Calculated properties

| Crystal | Symmetry | System | Theory | Calculated largest energy gap near the Fermi level [eV] | Calculated E_gap (HOMO-LUMO) [eV] | lab value |
|---|---|---|---|---|---|---|
| YN (yttrium mononitride) | P63/mmc | neutral vacant N site, periodic cell with 48 atoms | r2SCAN+D3(BJ)-ATM | 0.618 | 0.000 | undoped YN (Fm-3m): band gap = 1.5 eV |
| Hf3ZrS5Se3 | Cm | neutral Se antisite on the S site (site 2 of 5), periodic cell with 24 atoms | PBE+D3(BJ) | 0.332 | 0.332 | - |